Calculated properties

We ran HSE06 on AgNaC2 [P42/mmc, tetragonal] and found that its theoretical Eg (direct) is 3.244 eV.
When Xe [P63/mmc, hexagonal] (pressure: 6 GPa) is calculated with DD-RSH-CAM, the theoretical Eg (direct) is 9.429 eV. In experiments on Xe (solid, Fm-3m) at ambient pressure, the band gap is 9.33 eV.
When vacancy-ordered double perovskite Rb2SeBr6 (+2.4% strain along the [111] axis, no transverse cell relaxation) is calculated with PBEsol (remark: doubtful), the effective mass of electrons is 0.35 m_e.
We ran B3LYP on CuRbCs4Sb2 [R-3m, rhombohedral] (ε_[1-100] = +2%, uniaxial) and found that its theoretical Eg (direct) is 1.875 eV.
When SnZnCu2SeTe3 [Ama2, orthorhombic] is calculated with PBEsol, the theoretical bandgap is 0.00 eV.
When BiSbSTe2 [Imm2] is calculated with OFR2, the near-Fermi-level density of states (DOS, window half-width ≈ 0.2 eV) is 0.647 states/eV per atom.
When GeSiC [Ima2] (at 9 GPa) is calculated with PET-OMAD-S (machine-learned potential), the cell volume per atom is 12.6 Å³ per atom.
When BaMgGa4 [P6/mmm] is calculated with PBEsol, the theoretical bandgap is 0.00 eV.
We ran GW (G0W0 from r²SCAN) on Cd6S2SeTe3 [Cm, monoclinic] (-1% biaxial strain parallel to (001)) and found that its theoretical Eg (direct) is 1.262 eV.
We ran PBEsol on Ag4C4N4Te3S [Pm, monoclinic] (+3% biaxial strain parallel to (001)) and found that its median optical transition energy E_med is 5.059 eV, its strain energy per atom is 3.685 meV per atom and its mean in-plane stress σ∥ (positive = tensile) is 0.875 GPa.
When PdPt6Fe5 [Cmmm, orthorhombic] is calculated with PBEsol, the theoretical bandgap is 0.00 eV.
We ran r2SCAN on Al2Ag5Ca2 [P4/mmm, tetragonal] and found that its cell volume per atom is 20.8 Å³ per atom.
When MnNiF6 [R-3] is calculated with r2SCAN, the magnetic moment is 0.62 Bohr magnetons per atom. Experiment gives it a saturation moment per atom of 0.569 μB (LiSbF6 type, 4.2 K, magnetization vs 1/H).
We ran GLLB-SC on TiSeO [P31, trigonal] and found that its effective mass of electrons is 1.68 m_e.
When ZnSn2CdO4 [Imm2, orthorhombic] is calculated with SevenNet-l3i5+D3(BJ) (machine-learned potential), the formation energy is -1.13 eV/atom.
When GaCuTe2 [I4/mcm, tetragonal] is calculated with TPSS, the near-Fermi-level density of states (DOS, window half-width ≈ 0.2 eV) is 0.235 states/eV per atom.
We ran LDA on Ta2LiNaO6 [R3, rhombohedral] (R3 ordering, 46% unlike pairs) (remark: doubtful: it includes the strain energy of another functional's geometry) and found that its relative energy vs. the R3 ordering with 100% heteroatomic pairs is 47.30 meV per atom.
When In5GaAs3Sb3 [Pmm2, orthorhombic] (ε_[100] = +2.4%, uniaxial) is calculated with PBEsol, the strain energy per atom is 3.397 meV per atom and the uniaxial stress σ (positive in tension) is 1.414 GPa.
We ran HSE06 on In2AuTi3 [P4/mmm, tetragonal] and found that its near-Fermi-level density of states (DOS, window half-width ≈ 0.2 eV) is 0.542 states/eV per atom.
We ran PET-OMat-S (machine-learned potential) on Ge4SO7 [R3, rhombohedral] and found that its C44 is 41.47 GPa, its Poisson's ratio from the Hill-averaged bulk and shear moduli is 0.405, its longitudinal wave velocity of the polycrystalline aggregate is 4.819 km s⁻¹, its polycrystalline transverse sound velocity is 1.930 km s⁻¹ and its Debye temperature ΘD from the average sound velocity is 297.4 K.
We ran MS0 on NbHf3N [Pm-3m, cubic] and found that its near-Fermi-level density of states (DOS, window half-width ≈ 0.2 eV) is 0.531 states/eV per atom.
When Mg4RbAs3 [P4/mmm, tetragonal] is calculated with r2SCAN, the directionally averaged hole effective mass (harmonic mean) is 0.754 m_e.
We ran LDA on Pb2SrTe3 [Immm, orthorhombic] and found that its theoretical Eg (direct) is 1.290 eV.
When Sn2CdHgSe4 [P2/m] is calculated with r2SCAN, the near-Fermi-level density of states (DOS, window half-width ≈ 0.2 eV) is 0.168 states/eV per atom.
We ran HSE06+BSE on Mg2SnSiN4 [I-42m] (at 3 GPa) and found that its RI at 589 nm (incl. excitons) is 2.298.
We ran r²SCAN+rVV10 on h-BN (ε_[1-100] = +0.5%, uniaxial) and found that its lattice parameter a is 2.510 angstrom, its unit-cell edge length c is 6.534 angstrom, its mass density is 2.319 g/cm^3, its avg. NN distance rNN is 1.446 angstrom, its shortest N nearest-neighbour distance is 1.446 angstrom and its maximum first-shell bond length around nitrogen is 1.450 angstrom. When unstrained BN (hexagonal (layered), P63/mmc) is measured, a = 2.504, c = 6.661 Å. When unstrained BN (hexagonal, P63/mmc) is measured, the density is 2.29 g/cm³ (specific gravity, displacement).
When CsB3S5 [P1, triclinic] is calculated with HSE06, the maximum first-shell bond length around cesium is 4.464 angstrom.
We ran PBEsol on BiYRbH [R3m, rhombohedral] (remark: doubtful) and found that its directionally averaged hole effective mass (harmonic mean) is 1.493 m_e.
When CuNaSe [Cmme, orthorhombic] (-2% biaxial strain parallel to (001)) is calculated with DD-r²SCANH, the theoretical Eg (direct) is 3.704 eV and the median optical transition energy E_med is 6.715 eV.
We ran LAK on Pb4SSe2Te [Imma, orthorhombic] (Imma ordering, 46% unlike pairs) (remark: doubtful: it includes the strain energy of another functional's geometry) and found that its formation energy is -0.63 eV/atom.
When TaLi2O3 [C2/c, monoclinic] is calculated with LDA (remark: doubtful: it includes the strain energy of another functional's geometry), the formation energy is -2.75 eV/atom.
When Ag2Pt9Cr [P4/mmm, tetragonal] is calculated with PBEsol, the spin polarization near EF is 17.43 %.